DFT results

* Sn2Ta(010) slab (space group #70), 9.8 Å slab: r2SCAN E_surf 1.3 J m⁻²
* Cl3CsGa(010) slab (space group #2), 19.9 Å slab: PBEsol+D3(BJ) (remark: doubtful: it includes the strain energy of another functional's geometry) E_surf 0.2 J m⁻²
* magnesium cyanamide (MgCN2) (space group #122), (110) surface plane, 9.5 Å slab: HSE06 (remark: doubtful: the cells may differ in a second way, such as a distortion that only some of them made, so their differences needn't come from the stated change) E_surf 0.4 J m⁻²
* Al2CoTi(11-20) slab (space group #160), 8.5 Å slab: MACE-MPA-0 (machine-learned potential) E_surf 1.4 J m⁻²
* TiRhCoZn (space group F-43m), (110) surface, 10.4 Å film: PBEsol E_surf 2.4 J m⁻²
* AgBi2S3F (space group P21/m), (010) surface, 7.9 Å film: HSE06 E_surf 0.2 J m⁻²
* MgB (space group R-3m), (11-20) surface, 9.4 Å film: r2SCAN E_surf 1.7 J m⁻²
* GdHg(110) slab (space group #221), 10.4 Å slab: HSE06 (remark: doubtful: it includes the strain energy of another functional's geometry) E_surf 0.9 J m⁻²
* Cu3Au-type Ir3Nb(311) slab, 7.0 Å slab: PBEsol E_surf 3.6 J m⁻²
* N5NbY4(110) slab (space group #79), 15.8 Å slab: PBEsol E_surf 1.9 J m⁻²
* PdRh3(110) slab (space group #123), 3.8 Å slab: PET-OMat-S (machine-learned potential) E_surf 2.1 J m⁻²
* Pt2GeSi2 (space group P21/m), (010) surface, 5.4 Å film: r2SCAN (remark: doubtful: it includes the strain energy of another functional's geometry) E_surf 1.4 J m⁻²
* Au2HfZr3(110) slab (space group #99), 9.2 Å slab: PBEsol E_surf 1.9 J m⁻²
* Hg3STe2(100) slab (space group #36), 13.4 Å slab: LDA (remark: doubtful: it includes the strain energy of another functional's geometry) E_surf 0.3 J m⁻²
* Au2PRbSe4(010) slab (space group #23), 16.0 Å slab: PET-OMAD-S (machine-learned potential) E_surf 0.1 J m⁻²
* Ag4Cu3 (space group I4/mmm), (101) surface, 8.4 Å film: SCAN+rVV10 (remark: doubtful: it includes the strain energy of another functional's geometry) E_surf 1.5 J m⁻²
* Ta5Sb4 (space group I4/m), (001) surface, 5.3 Å film: PBEsol E_surf 1.7 J m⁻²
* Ti2NbCN2 (space group I4mm), (100) surface, 9.1 Å film: PBEsol E_surf 3.1 J m⁻²
* Pb3SeSn2Te4(110) slab (space group #139), 6.3 Å slab: r²SCAN+rVV10 E_surf 0.3 J m⁻²
* FSeZn(100) slab (space group #5), 17.0 Å slab: HSE06 E_surf 0.3 J m⁻²
* Cu2SSe2Sn(110) slab (space group #36), 17.6 Å slab: PBEsol E_surf 0.4 J m⁻²
* BeMgSe2(010) slab (space group #8), 7.7 Å slab: r2SCAN E_surf 0.4 J m⁻²
* Co5NiRh2(11-20) slab (space group #160), 3.8 Å slab: SevenNet-0 (machine-learned potential) E_surf 2.4 J m⁻²
* BaGaPd2(11-20) slab (space group #166), 13.1 Å slab: PBEsol E_surf 0.9 J m⁻²